Calculated properties

When the etch step (*C)3CH + HF(g) → (*C)3CF + H2(g) (HF replacing H) on H-saturated diamond(111) with every topmost C atom capped by one H (lateral cell size: 0.88 nm²) is calculated with r²SCAN+rVV10, the length of the new C-F bond in the product is 1.42 Å.